First-principles data

crystal	symmetry	case	functional	remark	result
interstitial H in amorphous Ga-Zn oxide (Ga:Zn = 2:1)	-	168-atom sample no. 5, Fermi level at the conduction band minimum, against ½H2	HISS	a learned potential made the glass; the activation energy is too high, to judge by measurements	ΔE_f(min) + ΔE_m(long-range) for charge state +1 1.45 eV
IrAl	Pm-3m, #221	vacant Al site	PBEsol + defect scattering theory	not checked against measurements; may not be converged with the cell's size; spin-orbit coupling would change it	specific residual resistivity (dilute limit) 6.44 μΩ cm per at.%
hydroxylated m-ZrO₂(-111) with 4.5 bridging OH/nm²	-	reaction C3H9OSi* + H2 → C3H10OSi + H* at a full inhibitor layer of (dimethylamino)trimethylsilane (bound by SiMe3(NMe2) + H* → SiC3H9* + C2H7N; 3.0 per nm²), 1.33 nm² supercell	HSE06-D3(BJ)//r²SCAN+rVV10	r2SCAN+rVV10 missed its lab check on layers' densities and losses; a higher saddle may lie on the way; a lower path may exist	activation barrier relative to the adsorbed state 1.15 eV; E_TS relative to the separated reactants 1.09 eV
Si₀.₅Ge₀.₅(100) with each Si–Ge dimer capped by OH at Si and H at Ge, alternating sides along the row	-	etch step (*Ge)(*GeH)(*Si)Si(OH) + HF(g) + HF(g) → (*GeH)(*Si)SiF(OH) + *GeH + HF(g) (HF breaking the Si-Ge back bond, with a second HF as the proton's relay), reacting Si initially bonded to O (1.66 Å), Si (2.36 Å), Ge (2.39 Å) and Ge (2.47 Å), breaking the 2.39 Å bond, cell area 1.22 nm²	transition-state theory on rev-vdW-DF2//r²SCAN+rVV10	r2SCAN+rVV10 missed its lab check on barriers; one random arrangement of the alloy	log₁₀[k(25 °C)/s⁻¹] for reaction from the adsorbed complex -11.0; log₁₀[k(250 °C)/s⁻¹] for reaction from the adsorbed complex -0.8; log₁₀[k(600 °C)/s⁻¹] for reaction from the adsorbed complex 4.7
aqueous conversion of [Cu(C3H2O4)2(H2O)]²⁻ (square pyramidal, doublet, ligand bound by 4 carboxyl O) to [Cu(C3H2O4)2(H2O)2]²⁻ (octahedral, doublet, ligand bound by 4 carboxyl O)	-	balanced by liquid water; ligand, in any protonation state: malonate	ωB97M-V/SMD//B3LYP-D4 with 12 explicit outer waters and a learned potential's vibrations	not checked against measurements; unsure by about 10 kJ/mol	change in standard Gibbs free energy at 25 °C 10.0 kJ/mol
Ru (ruthenium)	P6₃/mmc, #194	-	r2SCAN meta-GGA	not checked against measurements	area-normalized bulk ballistic conductance G_bal/A along [1-210] at 300 K 1.46 ×10¹⁵ S/m²
surface reaction RhCl₃(ads) + BH₂(ads) → RhCl₂(ads) + BH₂Cl(ads) on Rh(111)	-	-	r²SCAN+rVV10//rev-vdW-DF2	the same calculation in rev-vdW-DF2 missed its lab check; the slab's lower magnetic state isn't used	activation barrier with respect to the separately adsorbed reactants 0.47 eV
amorphous SiO₂ capped with amorphous Hf₀.₅Zr₀.₅O₂	-	O atom (bonded to 1 Si at 1.59 Å and 1 Hf at 2.04 Å with an angle of 127°; 0.5 Å into the amorphous Hf0.5Zr0.5O2 from the interface) in a stack	HSE06 hybrid DFT	one small model of the interface	ground-state intrinsic atomic orbital (IAO) charge on the oxygen atom -0.90 e
electron-attachment-induced fragmentation of vapor-phase MoF₂ into MoF⁻ and neutral F	-	-	B2GP-PLYP-D3(BJ)//ωB97X-D3(BJ)	not checked against measurements; a ground state's spin is unsure	thermodynamic energy threshold E_thr at 0 K 4.48 eV
O vacancy with added N near the amorphous Al₂O₃/amorphous InGaZnO₄ interface	-	depth in a-Al₂O₃ = 1.4 Å, relative to interface 2	TASK	one site in one model; a metastable level in HSE06; the glass itself may hold the carrier; includes a wider rearrangement of the stack; the same calculation in HSE06 missed its lab check	defect level (+3/+2) above E_V of a-InGaZnO₄ 0.97 eV
2H-molybdenum disulfide	P6₃/mmc, #194	Si dopant on a Mo site	r²SCAN+rVV10	the spin is unsure	number of unpaired electrons per defect of charge -1 1; number of unpaired electrons per defect of charge -2 0.0; Si site-projected magnetic moment inside the PAW augmentation sphere, defect charge -1 0.01 μB
gas-phase ion-pair formation e⁻ + GeH2(OMe)2 → GeH2(OMe)⁻ + OCH3⁺ (rearranged) + e⁻	-	-	PBE0-D3(BJ)//ωB97X-D3(BJ)	not checked against measurements	thermodynamic energy threshold E_thr at 0 K 9.26 eV
intralayer S interstitial in free-standing monolayer Janus 2H-MoSSe	-	-	dielectric-dependent range-separated hybrid r²SCAN	the same atoms are lower as another defect; such values missed their lab check	(0/-) acceptor level above the valence band 2.49 eV; (0/-) acceptor level below the conduction band 0.11 eV; position of the 0/-1 defect transition level relative to E_vac -3.85 eV
IrCl₂* → IrCl* + Cl* on Ir(111)	-	-	harmonic transition-state theory on RPBE//rev-vdW-DF2	-	log10 of the reverse reaction rate per site in s⁻¹ at unit coverages and 300 °C 10.0
the transition state of the gas-phase silylation Hf(N(CH3)2)4 + SiH4 → Hf(N(CH3)2)3(SiH3) + HN(CH3)2	-	singlet path	ωB97X-D3(BJ)	-	d(H–N) of the forming bond 1.36 angstrom; Mayer's bond order for the nascent hydrogen-nitrogen bond 0.31
LuAgSn	P6₃mc, #186	r2SCAN-optimized geometry	LAK	-	Fermi velocity averaged over the Fermi surface 6.36 ×10⁵ m/s